DFT results

| crystal | system | theory | remark | result |
|---|---|---|---|---|
| low-density amorphous InGaZnO4 (4.75 g/cm³) | In atom (bonded to 5 O; to 4 O without the defect; 3.20 Å from the defect) at interstitial H (charge -1; as a hydroxyl; nearest metals Zn at 2.6 Å, In at 2.7 Å, Ga at 2.7 Å, Zn at 2.8 Å and Ga at 2.9 Å) | LAK on r2SCAN geometries | such values missed their lab check, which had only other elements; a learned potential made the glass; metals trap two of the electrons, and in HSE06 such forms are almost never as stable as charge +1; includes a lasting rearrangement of the glass | ¹¹⁵In nuclear quadrupole coupling constant (C_Q) -148 MHz |
| gallium zinc oxide (amorphous, 1 Ga per 2 Zn) | O atom (neighbours Ga at 1.86 Å (which has 4 O), Zn at 2.01 Å (4 O), Zn at 2.01 Å (4 O), Zn at 2.18 Å (4 O); 2.73 Å from the defect) at an O vacancy (charge +2; the missing O was bonded to 4 Zn; nearest metals Zn at 2.1 Å, Zn at 2.4 Å, Zn at 2.5 Å, Zn at 2.9 Å and Ga at 3.0 Å) | r2SCAN | such values missed their lab check; a learned potential made the glass; includes a lasting rearrangement of the glass; the sign means little, as η is near 1 | nuclear quadrupole coupling constant C_Q of ¹⁷O 2.69 MHz; electric-field-gradient (EFG) asymmetry η 0.93 |
| bare Ru(0001) versus amorphous SiO2 with 4.1 OH per nm² | initial uptake of HfCl4 after the inhibitor butanal (100 Pa; a full layer wherever it stays), precursor at 10 Pa | transition-state theory on rev-vdW-DF2//r2SCAN+rVV10 (no better than guessing on published processes) | this method missed its lab check on sticking probabilities; first steps on ideal surfaces, not a film's selectivity; one patch of a glass that a learned potential made; the slab has a lower form; this approach missed its lab check on selectivity; uptake on Ru(0001) is rough | log10 of the uptake rate ratio of Ru(0001) to SiO2 at 150 °C -3.1; log10 of the uptake rate ratio of Ru(0001) to SiO2 at 250 °C -3.0; log10 of the uptake rate ratio of Ru(0001) to SiO2 at 350 °C -2.6 |
| InP | substitutional C on the P site (C(P)), charge -1, atom: In with 1 C at 2.23 Å and 3 P at 2.61 Å, 2.2 Å from the defect | r2SCAN ΔSCF | such values missed their lab check, which had only other elements; one k-point can split like atoms by about 0.3 eV | In 3d binding energy shift with respect to the pristine bulk -0.48 eV; initial-state In 3d binding-energy shift with respect to the pristine crystal -0.51 eV; final-state term of the In 3d CLS (referenced to the defect-free bulk) 0.03 eV |